Relaxed structures from a DFT study of one H atom on free-standing graphene with a Stone-Wales defect

They can include metastable forms, forms that only their symmetry keeps from distorting, and reference structures, such as a clean host or a free molecule. Many lattices were held, and may come from another functional. Learned potentials proposed many of the starting structures, and made any amorphous part.

A sheet (72 C and 1 H atoms, net moment 1 μB), relaxed in r2SCAN+rVV10:
73
Lattice="14.7365 0 0 -7.3683 12.7622 0 0 0 14" pbc="T T F"
C 5.488 8.074 5.695
C 4.246 8.792 5.695
C 6.723 8.755 5.734
C 4.218 10.201 5.734
C 6.667 10.127 5.76
C 5.435 10.839 5.76
C 5.526 6.686 5.851
C 3.025 8.13 5.851
C 4.298 6.016 5.973
C 6.777 5.989 5.984
C 3.059 6.731 5.973
C 8.002 6.695 6.036
C 7.97 8.114 5.964
C 1.797 8.865 5.984
C 1.795 10.279 6.036
C 3.04 10.961 5.964
C 6.799 4.583 6.146
C 0.568 8.181 6.146
C 7.729 10.957 6.142
C 5.622 12.173 6.142
C 5.564 3.896 6.227
C 4.334 4.626 6.176
C 9.232 5.995 6.222
C 1.837 6.067 6.176
C 0.59 6.768 6.226
C 9.137 8.902 6.184
C 0.574 10.994 6.221
C 3.138 12.365 6.184
C 9.263 0.322 6.302
C 11.805 0.256 6.316
C 8.046 2.454 6.346
C 8.033 3.871 6.267
C 9.265 4.571 6.306
C 10.43 6.741 6.306
C -4.355 8.184 6.302
C -1.899 8.196 6.346
C -0.666 8.894 6.267
C -0.676 10.311 6.305
C -5.683 10.353 6.316
C 0.621 12.405 6.307
C 6.752 0.356 6.405
C 9.288 1.735 6.378
C 6.797 1.77 6.382
C 5.572 2.492 6.383
C 10.503 3.854 6.44
C 3.117 3.971 6.367
C 1.878 4.686 6.367
C -3.07 6.026 6.405
C -0.63 6.073 6.383
C -1.868 6.773 6.382
C -3.144 8.912 6.378
C -1.916 11.025 6.44
C 7.043 12.201 6.426
C 11.8 1.685 6.544
C 4.332 1.816 6.531
C 10.547 2.416 6.462
C 11.713 4.585 6.483
C -0.596 4.661 6.531
C -3.183 10.344 6.462
C -4.443 11.062 6.544
C -1.888 12.437 6.484
C 4.241 0.4 6.604
C 3.154 2.585 6.565
C -1.776 3.874 6.603
C 0.659 4.025 6.565
C 13.038 2.419 6.731
C -4.426 12.502 6.731
C 1.948 1.951 6.798
C 0.714 2.663 6.798
C 1.791 0.593 6.939
C -0.384 1.849 6.939
C 0.268 0.467 7.231
H 0.135 0.237 8.305

A sheet (72 C and 1 H atoms, net moment 1 μB), relaxed in r2SCAN+rVV10:
73
Lattice="14.7365 0 0 -7.3683 12.7622 0 0 0 14" pbc="T T F"
C 1.946 1.954 5.591
C 3.166 2.592 5.649
C 0.718 2.667 5.58
C 0.662 4.041 5.628
C 3.135 3.998 5.702
C 1.895 4.715 5.689
C 1.75 0.593 5.819
C -0.365 1.825 5.808
C 4.334 1.817 5.839
C -0.595 4.665 5.804
C -1.769 3.869 5.937
C 4.349 4.652 5.937
C -0.631 6.079 5.92
C 1.853 6.095 5.903
C 4.229 0.4 5.961
C 0.295 0.521 5.958
C 13.051 2.41 5.989
C 5.577 2.493 5.971
C 5.573 3.908 6.024
C 0.597 6.784 5.967
C -4.444 12.506 5.997
C 6.797 1.771 6.112
C 11.722 4.581 6.086
C -3.066 6.023 6.127
C -1.867 6.773 6.06
C 3.071 6.752 6.139
C -1.902 8.196 6.137
C 0.569 8.184 6.14
C -1.896 12.441 6.104
C 6.748 0.356 6.161
C 11.817 1.683 6.22
C 10.556 2.413 6.219
C 8.048 2.451 6.189
C 10.515 3.849 6.178
C 8.037 3.869 6.214
C 6.8 4.585 6.207
C 9.271 4.566 6.247
C 4.308 6.035 6.165
C -3.148 8.911 6.222
C -0.668 8.895 6.161
C -3.194 10.346 6.197
C -0.68 10.313 6.218
C -1.927 11.029 6.169
C -4.459 11.068 6.204
C 9.292 1.734 6.267
C 9.237 5.989 6.328
C 10.436 6.736 6.274
C -4.352 8.178 6.322
C 1.803 8.863 6.317
C 0.571 10.993 6.309
C 0.616 12.406 6.297
C 9.265 0.32 6.369
C 6.774 5.988 6.394
C 3.028 8.134 6.382
C -5.691 10.337 6.432
C 1.797 10.269 6.421
C 7.009 12.199 6.433
C 11.807 0.257 6.493
C 5.523 6.689 6.454
C 7.999 6.685 6.471
C 9.138 8.889 6.492
C 3.131 12.369 6.549
C 7.964 8.095 6.64
C 3.039 10.933 6.63
C 4.232 8.783 6.707
C 7.701 10.909 6.66
C 5.607 12.173 6.713
C 5.479 8.048 6.765
C 6.715 8.712 6.906
C 4.181 10.16 6.868
C 6.671 10.085 7.043
C 5.405 10.83 7.316
H 5.323 10.952 8.42

A sheet (72 C and 1 H atoms, net moment 1 μB), relaxed in r2SCAN+rVV10:
73
Lattice="14.7365 0 0 -7.3683 12.7622 0 0 0 14" pbc="T T F"
C 6.7 8.718 5.433
C 6.642 10.091 5.372
C 4.19 10.167 5.435
C 5.408 10.804 5.373
C 5.468 8.049 5.515
C 4.226 8.766 5.516
C 7.958 8.097 5.616
C 3.023 10.946 5.619
C 7.725 10.926 5.599
C 5.59 12.159 5.602
C 9.133 8.892 5.736
C 3.124 12.361 5.739
C 11.798 0.255 5.78
C 6.767 5.985 5.827
C 5.515 6.677 5.765
C 7.994 6.684 5.753
C 3.015 8.12 5.766
C 1.79 8.859 5.829
C 1.782 10.271 5.756
C -5.688 10.351 5.778
C 7.052 12.225 5.761
C 9.255 0.322 5.886
C 9.231 5.991 5.882
C 10.429 6.74 5.931
C -4.358 8.182 5.884
C 0.562 10.996 5.884
C 0.612 12.408 5.933
C 9.287 1.735 5.969
C 11.81 1.689 5.992
C 10.551 2.416 5.996
C 8.045 2.452 6.04
C 8.033 3.869 6.004
C 10.509 3.851 6.027
C 6.795 4.584 6.009
C 9.266 4.567 5.963
C 4.298 6.026 6.017
C 3.059 6.741 6.017
C -1.909 8.199 6.04
C 0.562 8.183 6.01
C -3.151 8.916 5.969
C -0.676 8.897 6.005
C -0.688 10.314 5.965
C -3.194 10.351 5.997
C -1.93 11.032 6.029
C -4.453 11.078 5.993
C 6.745 0.359 6.069
C 6.795 1.771 6.122
C 11.716 4.585 6.112
C -3.072 6.027 6.068
C -1.874 6.776 6.122
C -1.898 12.444 6.113
C 0.308 0.543 6.211
C 13.045 2.417 6.206
C 5.568 3.907 6.194
C 0.59 6.782 6.194
C -4.44 12.512 6.209
C 4.233 0.405 6.26
C 5.575 2.495 6.258
C -1.776 3.874 6.258
C 4.343 4.646 6.264
C -0.637 6.082 6.258
C 1.842 6.09 6.264
C 1.767 0.608 6.384
C -0.368 1.839 6.388
C 4.334 1.82 6.39
C -0.601 4.669 6.39
C 3.131 3.999 6.51
C 1.888 4.717 6.509
C 1.948 1.96 6.629
C 3.167 2.598 6.579
C 0.713 2.673 6.63
C 0.656 4.047 6.579
H 13.519 0.742 8.628

A sheet (72 C and 1 H atoms, net moment 1 μB), relaxed in r2SCAN+rVV10:
73
Lattice="14.7365 0 0 -7.3683 12.7622 0 0 0 14" pbc="T T F"
H -0.664 1.522 5.737
C -0.411 1.769 6.79
C 0.746 2.681 6.794
C 1.955 1.974 6.89
C 0.669 4.03 7.001
C 1.774 0.599 7.13
C 3.175 2.604 7.055
C 3.136 3.998 7.19
C -0.598 4.666 7.199
C 1.896 4.705 7.185
C 4.242 0.402 7.346
C 0.338 0.508 7.27
C 4.338 1.822 7.254
C 13.008 2.43 7.328
C -1.783 3.867 7.331
C 5.574 2.494 7.424
C -0.631 6.064 7.385
C -4.429 12.508 7.367
C 6.797 1.769 7.538
C 5.568 3.906 7.526
C 4.346 4.642 7.474
C 11.714 4.584 7.526
C 1.846 6.075 7.46
C -1.87 6.769 7.523
C 0.596 6.772 7.49
C -1.89 12.441 7.502
C 6.752 0.357 7.561
C 11.811 1.7 7.576
C 10.545 2.423 7.633
C 8.045 2.453 7.627
C 10.507 3.853 7.621
C -3.07 6.026 7.578
C -1.903 8.192 7.602
C -0.669 8.892 7.641
C -3.186 10.349 7.617
C -1.922 11.028 7.585
C -4.445 11.079 7.604
C 9.26 0.322 7.726
C 9.286 1.736 7.668
C 8.033 3.87 7.685
C 6.795 4.583 7.708
C 9.263 4.57 7.71
C 4.3 6.018 7.732
C 3.06 6.731 7.723
C 10.431 6.741 7.721
C 0.568 8.173 7.665
C -3.146 8.912 7.662
C -0.679 10.308 7.663
C 0.571 10.992 7.741
C 0.621 12.405 7.686
C 11.804 0.254 7.781
C 9.231 5.992 7.791
C -4.354 8.182 7.756
C 1.795 8.855 7.849
C -5.685 10.351 7.836
C 7.064 12.24 7.808
C 6.77 5.984 7.891
C 7.998 6.687 7.936
C 3.019 8.118 7.94
C 9.137 8.895 7.902
C 1.791 10.271 7.885
C 3.137 12.363 7.852
C 5.519 6.676 7.964
C 3.033 10.949 8
C 7.737 10.934 8.017
C 5.607 12.169 7.96
C 7.963 8.101 8.051
C 5.477 8.055 8.18
C 6.709 8.727 8.232
C 4.234 8.773 8.165
C 4.202 10.178 8.199
C 5.422 10.819 8.235
C 6.654 10.105 8.263
